PBEsol+D3(BJ) predicts that ordered SbP0.5As1.5Ga in Pmm2 has a density of states within about 0.2 eV of the Fermi level of 0.502 states/eV per atom.
DFT (LDA) predicts that InGa2NSb2 in Cm has a density of states within about 0.2 eV of the Fermi level of 0.154 states/eV per atom.
MS-B86bl predicts that B2 PdCu in Pm-3m (at 16 GPa) has a density of states within about 0.2 eV of the Fermi level of 0.956 states/eV per atom and a mean Fermi velocity of 3.315 10⁵ m/s.
HISS predicts that NbW3 in Immm has a density of states within about 0.2 eV of the Fermi level of 0.293 states/eV per atom, a mean Fermi velocity of 8.889 10⁵ m/s, a shear modulus (Hill average) of 128.6 GPa, a Young's modulus (Hill average) of 338.0 GPa, a Poisson's ratio (Hill average) of 0.315 and a longitudinal speed of sound in a polycrystal of 5.355 km/s.
MS-PBEl predicts that Sc3AlC in P63/mmc (on the lattice of Sc3AlO) has a density of states within about 0.2 eV of the Fermi level of 0.331 states/eV per atom.
HISS predicts that In2SnSTe2 in P3m1 has a density of states within about 0.2 eV of the Fermi level of 0.042 states/eV per atom.
rSCAN predicts that CaZrCo2 in P4/mmm (remark: doubtful) has a density of states within about 0.2 eV of the Fermi level of 0.651 states/eV per atom and a mean Fermi velocity of 3.731 10⁵ m/s.
WC predicts that MoNi in P4/nmm has a density of states within about 0.2 eV of the Fermi level of 1.216 states/eV per atom and a mean Fermi velocity of 2.121 10⁵ m/s.
TPSS predicts that MnAu2 in Immm has a density of states within about 0.2 eV of the Fermi level of 0.325 states/eV per atom, a mean Fermi velocity of 8.106 10⁵ m/s, a spin polarisation near the Fermi level of -7.52 % and a largest spin moment on one atom of 3.928 μB. When MnAu2 (CaC2 type, I4/mmm) is measured, the ordered moment is 3 μB (for Mn).
hybrid DFT (HSE06) predicts that C3Si7 in R3m (remark: doubtful: this method may have relaxed the cell to another structure than the given one) has a density of states within about 0.2 eV of the Fermi level of 0.117 states/eV per atom.
optB88-vdW gives FrNiH in Cmcm a density of states within about 0.2 eV of the Fermi level of 0.478 states/eV per atom.
hybrid DFT (HSE06) predicts that MgPdCuGa in F-43m has a density of states within about 0.2 eV of the Fermi level of 0.247 states/eV per atom, a mean Fermi velocity of 13.18 10⁵ m/s, a shear modulus (Hill average) of 37.65 GPa, a Young's modulus (Hill average) of 101.3 GPa, an elastic constant C11 of 130.7 GPa and an elastic constant C12 of 99.09 GPa.